Calculated properties

InOBr (Pmmn) / vdW-DF-cx / magnetic moment per atom: 0.00 μB per atom
Al5Ga3 (Im-3m, #229) / r2SCAN+rVV10 / magnetic moment per atom: 0.00 μB per atom
HfScF7 (P42nm, #102) / r2SCAN meta-GGA / magnetic moment per atom: 0.00 μB per atom
TiHfSe4 (P2/m, #10) / optB86b-vdW / magnetic moment per atom: 0.00 μB per atom
Ga2YNaBr6 (P21/c, #14) / r2SCAN meta-GGA / magnetic moment per atom: 0.00 μB per atom
Sn2Pt5Pd (I4mm, #107) / r2SCAN meta-GGA / magnetic moment per atom: 0.00 μB per atom
W6Hf2Y (P-3m1, #164) / DFT (PBE) / magnetic moment per atom: 0.00 μB per atom
AuCa2N (Cmcm, #63) / DFT (PBE) / magnetic moment per atom: 0.00 μB per atom
AlScMgO4 (P2/m, #10) / r2SCAN meta-GGA / magnetic moment per atom: 0.00 μB per atom
CuSi2P3 (Imm2, #44) / r2SCAN+rVV10 / magnetic moment per atom: 0.00 μB per atom
Ru4Ti3Sc2Ba (P4/nmm, #129) / r2SCAN meta-GGA / magnetic moment per atom: 0.06 μB per atom
RbGeCl3 (R3m) / r2SCAN+rVV10 / magnetic moment per atom: 0.00 μB per atom
TlBO3 (C2/c, #15) / r2SCAN+rVV10 / magnetic moment per atom: 0.00 μB per atom
zirconium nitride fluoride (ZrNF) (P21/m, #11) / r2SCAN+rVV10 / magnetic moment per atom: 0.00 μB per atom
MoSCl (F-43m, #216) / HSE06+D3 / magnetic moment per atom: 0.00 μB per atom
Li4NaH5 (I4/m, #87) / DFT (PBEsol) / magnetic moment per atom: 0.00 μB per atom
CuPtCo2 (R-3m, #166) / r2SCAN meta-GGA (remark: the magnetic order is undecided) / magnetic moment per atom: 1.02 μB per atom
thorium tetraboride (ThB4) (P4/mbm, #127) / DFT (PBE) / magnetic moment per atom: 0.00 μB per atom
MnP-type tungsten monophosphide (Pnma, #62) / r2SCAN meta-GGA / magnetic moment per atom: 0.00 μB per atom
AlSrBS4 (P4/nbm, #125) / DFT (PBE) / magnetic moment per atom: 0.00 μB per atom
Sc3AlH (Pm-3m) / r2SCAN+rVV10 / magnetic moment per atom: 0.49 μB per atom
Ba2RbCsF6 (P21/m, #11) / r2SCAN meta-GGA / magnetic moment per atom: 0.00 μB per atom
TaMo7N12 (Cm) / r2SCAN meta-GGA / magnetic moment per atom: 0.00 μB per atom
uranyl molybdate (UMoO6) (P21/m, #11) / r2SCAN+rVV10 / magnetic moment per atom: 0.00 μB per atom
Ta2Ti5C2N6 (P-1, #2) / r2SCAN meta-GGA / magnetic moment per atom: 0.00 μB per atom
Nb2ZrCaN4 (R-3m, #166) / DFT (PBE) / magnetic moment per atom: 0.00 μB per atom
PtCaSr (F-43m, #216) / DFT (PBE) / magnetic moment per atom: 0.00 μB per atom
α-plumbous oxide (P4/nmm, #129) / HSE06+D3 / magnetic moment per atom: 0.00 μB per atom
Hf4NaP5 (P63/mmc, #194) / r2SCAN meta-GGA / magnetic moment per atom: 0.00 μB per atom
CdBrCl (P3m1) / r2SCAN+rVV10 / magnetic moment per atom: 0.00 μB per atom
LiBaCoGe (P21/m) / DFT (PBE) / magnetic moment per atom: 0.00 μB per atom
Lu2HfO4I2 (P-3m1) / r2SCAN+D4 / magnetic moment per atom: 0.00 μB per atom